HfCo$_{2}$In (Immm) by MACE-MPA-0 (machine-learned potential) → volume 15.1 Å^3/atom
Rb$_{2}$NaLuF$_{6}$ (I4/m) by HSE06 → theoretical E$_{gap}$ 8.67 eV
Cd2HfSnO6 (R3), -1.5% biaxial strain in the (0001) plane by optB88-vdW → theoretical E$_{g}$ (direct) 2.136 eV
SrMgIn2Al (I-4m2) by PBEsol → ΔE$_{f}$ -0.30 eV per atom